## gallium monoarsenide (space group F-43m), As_Ga at the Ga core of the Frank partial bounding an intrinsic stacking fault, partial with b = 1/3⟨111⟩ bounding a (111) stacking fault, ξ ∥ ⟨110⟩, lowest-energy core of those found, 1 defect per 16.0 Å of line length
r2SCAN meta-GGA results
shortest interatomic distance from As in the bulk crystal (charge state +1): 2.55 Å
Lowdin charge of As, bulk defect in charge state +1: 0.22 e
m_Hirshfeld(As) in the bulk, q = +1: 0.07 μ_B

## carborundum (space group P63mc), As substituting for Si at the C-core basal-plane 90° Shockley partial, 4H polytype, Burgers vector 1/3⟨1-100⟩, line along ⟨11-20⟩, glide plane (0001), core structure: glide set, with the double-period reconstruction, one defect per 12.3 Å of line
r2SCAN meta-GGA results
shortest bond length of As at the dislocation core in the +1 charge state: 1.89 Å
Löwdin Q(As), core site, charge state +1: 1.10 e
distance of the lowest-energy site from the dislocation core centre, charge state +1: 0.8 Å
percentage excess in Voronoi volume, in the pristine core, at its preferred site in charge state +1: 3.0 %

## elemental silicon (space group Fd-3m), substitutional As on the Si site at the 30° Shockley partial dislocation, Burgers vector 1/6⟨112⟩, line along ⟨110⟩, glide plane (111), core structure: glide set, with its core atoms paired along the line, one defect per 15.4 Å of line
r2SCAN meta-GGA results
shortest bond length of As at the dislocation core in the +1 charge state: 2.37 Å
Löwdin Q(As), core site, charge state +1: 0.06 e
distance of the lowest-energy site from the dislocation core centre, charge state +1: 4.1 Å
percentage excess in Voronoi volume, in the pristine core, at its preferred site in charge state +1: -5.0 %

## Al (space group Fm-3m), As on Al's site at the top of the slip by 1/6[11-2] on (111)
r2SCAN meta-GGA results
nearest-neighbour distance of As at the site closest to the fault plane: 2.806 Å
d_NN(As) far from the fault: 2.844 Å
V_rel (far from the fault): 2.9 Å3